First-principles data

| compound | system | theory | remark | energy relative to the perovskite phase [meV per formula unit] |
|---|---|---|---|---|
| 4H-type RbNbO3 | stress-free | HSE06 on r²SCAN+rVV10 geometries | not checked against measurements; the perovskite cell is probably only metastable; the 4H hexagonal cell's phonons weren't tested | 76.6 |